TaNbCuAl3 in R3m, +1% axial strain in the [1-100] direction / DFT (PBEsol) / energy difference ΔE with respect to the unstrained lattice 1.315 meV atom⁻¹ / σ (uniaxial, tension positive) 2.854 GPa
Ca4ZnO5 in I4 / HISS / C33 191.0 GPa / C44 79.56 GPa / Poisson's ratio (Voigt–Reuss–Hill average) 0.247 / longitudinal wave velocity of the polycrystalline aggregate 7.474 km/s / speed of sound (shear waves, polycrystal) 4.332 km/s / Debye characteristic temperature from elastic data 609.9 K
Ta4WMoAg2 in Amm2, fixed Ta4WMoRu2 cell / HSE12s+SOC / theoretical VBM–CBM gap 0.00 eV
MgScPtZn in F-43m / optPBE-vdW (remark: without LO-TO splitting) / highest-frequency Γ mode without LO–TO splitting 258 cm⁻¹